{"formula": "LuCuTe2", "sg": "R3m", "xc": "r2SCAN+rVV10", "magnetic moment [μB per atom]": 0.00}
{"formula": "zircon-type yttrium arsenate", "xc": "DFT-r2SCAN", "mass density [g/cm^3]": 4.81, "E_compound − E_competing phases [meV per atom]": -191, "cohesive energy Ec [eV/atom]": 5.68, "experiment": "density = 4.866 g/cm³ (chernovite, single crystal, calculated from X-ray cell)"}
{"formula": "cesium magnesium bromide", "sg": "Pm-3m, #221", "xc": "DFT (LDA)", "1/α at 30.4 nm (TDDFT) [nm]": 119.8, "1/α at 58.4 nm (TDDFT) [nm]": 15.7, "TDDFT reflectance at 30.4 nm [%]": 0.37, "TDDFT reflectance at 58.4 nm [%]": 8.0, "ratio of the absorption depth at 30.4 nm to that at 58.4 nm": 7.6}
{"formula": "Li4(BH4)Cl3", "sg": "Cc", "xc": "DFT-PBEsol", "mass density [g/cm^3]": 1.48}
{"formula": "WCrCo2B2", "sg": "Pmn21", "xc": "DFT-r2SCAN", "formation energy from the elements [eV/atom]": -0.28}
{"formula": "BeMnF4", "sg": "I-42m", "xc": "r2SCAN+U", "calculated smallest valence-to-conduction band separation at the same k-point [eV]": 5.96}
{"formula": "Tc5ZnGa3Si6", "sg": "P-1", "xc": "DFT-r2SCAN", "remark": "without LO-TO splitting", "top zone-centre optical mode [cm-1]": 453}
{"formula": "Mg5CaB4", "sg": "P-6m2, #187", "xc": "r2SCAN, from the optical spectrum", "Drude plasma energy ħω_p [eV]": 4.56}
{"formula": "Ga4Sb2O9", "sg": "P-3c1, #165", "xc": "DFT-r2SCAN", "magnetic moment [μB per atom]": 0.00}
{"formula": "SnLa", "sg": "Cmcm, #63", "xc": "DFT-r2SCAN", "lowest principal value of ρe-ph at 300 K from the r2SCAN functional [uOhm cm]": 31.80, "resistivity ratio of the least conductive to the most conductive direction at the r2SCAN level": 5.82, "phonon-limited electrical resistivity at 77 K from the Ziman formula [uOhm cm]": 12.37, "phonon-limited temperature coefficient of resistivity α (r2SCAN, 300 K) [% per K]": 0.35, "τ_Drude (300 K, r2SCAN) [fs]": 9.6, "r2SCAN plasma frequency [eV]": 2.89}
{"formula": "Cs2PdAs2", "sg": "Cmcm", "xc": "derived from perturbation theory for the dielectric response (r2SCAN)", "maximum principal refractive index n_max": 3.05, "mean Born dynamical charge on Pd [e]": -0.37}
{"formula": "ScKRb2Br6", "sg": "Fm-3m, #225", "xc": "DFT-HSE06", "calculated bandgap energy [eV]": 4.69}
{"formula": "NbCuLi2Se4", "sg": "P-42m, #111", "xc": "DFT-HSE06", "calculated bandgap energy [eV]": 2.56}
{"formula": "Al2TiSc", "sg": "I4/mmm, #139", "xc": "DFT-r2SCAN", "formation energy from the elements [eV/atom]": -0.45}
{"formula": "LaTe2O5Cl", "sg": "P-1", "xc": "r2SCAN+rVV10", "formation energy from the elements [eV/atom]": -1.97}
{"formula": "NbSbS2", "sg": "P63/mmc, #194", "xc": "r2SCAN+rVV10", "spectral bandwidth of optical hyperbolicity [eV]": 0.78, "C*": 3, "CIELAB L*": 75, "a*": 3, "CIE b*": 0.00, "lowest principal plasma energy [eV]": 1.20}